Mg3Se2Te [P6_3mc] | PBEsol | calculated band gap 1.68 eV
ordered Hf0.5Zr0.25Ti0.25N [Cm], under biaxial strain of +3% in the (010) plane | PBE | calculated band gap 0.00 eV
wurtzite AlN, +3.6% equibiaxial strain in (0001), other strain components zero | PBE | calculated band gap 3.41 eV [lab value: unstrained AlN (2H, P63mc): band gap 6.2 eV (300 K)]
ordered Sn0.25Si0.75O2 [Fmm2] | HSE06@PBE | calculated band gap 5.39 eV
Tl3SbTe3 [R3m], +6.75% [0001]/[11-20] shear strain | PBEsol (remark: doubtful: the gap is so narrow that the bands may be crossed or inverted) | calculated band gap 0.10 eV
ordered MgS0.5Se0.5 [P-4m2], uniaxial [110] strain of +0.5% | PBE0@PBE | calculated band gap 4.48 eV
CdTeMoO6 [P-42_1m] | HSE06@PBE | calculated band gap 4.67 eV [lab value: band gap 3.59 eV (tetragonal)]
A-type La2O3, under biaxial strain of -1.5% in the (0001) plane | PBE+D3(BJ) | calculated band gap 3.86 eV [lab value: unstrained La2O3 (P-3m1): band gap 5.5 eV]
Sn3SiC4 [Amm2], Ima2 order | HSE06 | calculated band gap 1.62 eV
TlCl [Fm-3m], +2.25% [110]/[001] shear strain | GLLB-SC | calculated band gap 4.57 eV [lab value: unstrained TlCl (CsCl structure, Pm-3m): band gap 3.25 eV (4.2 K, indirect, X6+ to R6-)]
RbAlO2 [Fd-3m], under biaxial strain of +2.4% in the (001) plane | HSE06@PBE | calculated band gap 4.96 eV
LiBaLaTeO6 [F-43m], at 16 GPa | r2SCAN | calculated band gap 4.59 eV